First-principles data

C2 Nb1 Si1 (R3m), ε_[1-100] = +1.5%, uniaxial by DFT (PBE) => D(E) averaged from about 0.2 eV below to about 0.2 eV above E<sub>F</sub> 0.444 states/eV per atom, average v<sub>F</sub> 3.471 10⁵ m/s